Simulation summary

MoTiN₂ in P4/mmm, tetragonal | DFT (PBE) | lowest optical phonon frequency at Γ (imaginary shown as negative) -226.3 cm-1
CdTiO₂S in P4/mmm, tetragonal | RPBE | lowest optical phonon frequency at Γ (imaginary shown as negative) -259.0 cm-1
Al3PBiSb in P3m1 | DFT (PBEsol) | lowest optical phonon frequency at Γ (imaginary shown as negative) 36.76 cm-1
Fe₂MnNi in P2/m, monoclinic | SevenNet-l3i5 (machine-learned potential) | lowest optical phonon frequency at Γ (imaginary shown as negative) 109.5 cm-1